Crystal; Case; Method; Remark; Stable charge across the gap of Si0.5Ge0.5 [e]
Ge dangling bond (backed by two Si and one Ge) with added OH near the interface of SiO2 on relaxed Si0.5Ge0.5(001); 1.4 Å deep in Si0.5Ge0.5, measured from interface 1; HISS; "one site in one model; shallow levels aren't counted; a lower structure may be missing; its depth differs with its charge"; 0.00